Computed values

Ru thermal ALD on the Ru(101̄5) surface with sequential Ru(DMPD)2, O₂ and H₂ pulses, doses: 10 Pa for 2 s then 100 Pa for 10 s then 100 Pa for 10 s, with 5 s purges, dmpd: 2,4-dimethylpentadienyl | a mean-field microkinetic model on RPBE//rev-vdW-DF2 (worse than guessing on published processes) (remark: this model missed its lab check; every site acts as a step edge in the model; the precursor already loosens a ligand as it lands; the model has no sink for the precursor's carbon, so any that stays limits growth; no sign that the precursor is stable; near this end, etching may be this functional's error) | atomic layer deposition window, upper temperature (scanned 50–400 °C): 225 °C